Calculated properties

With DFT-PBE, we obtain for rhombohedral ordered Ga$_{0.75}$Al$_{0.25}$Sb (space group R3m, #160) a volume of 30.6 Å3/atom.

Calculations on a sheet of PbTl2GeTe2 (+2.4% uniaxial strain along a shortest lattice vector, other dimensions held) with DFT-PBEsol yield a mean NN distance of 2.792 Å, a distance between the outermost atomic planes of 9.106 Å, a shortest Tl nearest-neighbour distance of 2.660 Å and a longest Tl–neighbour distance in the first coordination sphere of 2.919 Å.

Calculations on tetragonal SiC$_{3}$ (space group P$\bar{4}$m2, #115) ((001)-plane biaxial strain: +1.5%) with DFT-PBEsol yield a lowest Γ-point phonon frequency excluding acoustic modes (imaginary reported as negative) of 468.4 1/cm, a direction-averaged optical dielectric constant of 7.182 and a n$_{avg}$ (long-wavelength limit, mean over directions) of 2.680.

With DFT (LDA), we obtain for orthorhombic TaVO$_{5}$ (space group Pmm2, #25) an a of 3.688 Å, a b-axis lattice constant of 6.887 Å, a lattice constant c of 6.037 Å, a ρ of 6.756 g/cc and a mean NN distance of 1.829 Å.